First-principles data

According to PBEsol at r2SCAN's lattice, the F_i–P_N complex in wurtzite GaN (charge +3, C1 symmetry) (remark: the structure may be metastable in r2SCAN) has a bond length P-N (the shortest at the defect) of 1.726 Å and a bond length F-Ga (the shortest at the defect) of 1.940 Å.